ZrSiC2 [P63mc], (11-20) surface, 6.6 Å film; GGA-PBEsol; film thickness (nucleus to nucleus) 5.209 angstrom
ordered Bi2Se0.5Te2.5, neutral vacant tellurium site (site 1 of 3) in a sheet, 20-atom cell; HSE06+D3(BJ) (remark: doubtful); conduction band minimum below the vacuum level 4.31 eV